Simulation summary

Formula	Symmetry	Theory	Remark	Energy of mixing from GaAl3As4 and GaAl3Sb4 in the Amm2 structure [meV/atom]
ordered Ga0.25Al0.75Sb0.5As0.5	Amm2	r2SCAN+D3(BJ)	doubtful: it includes the strain energy of another functional's geometry	36.34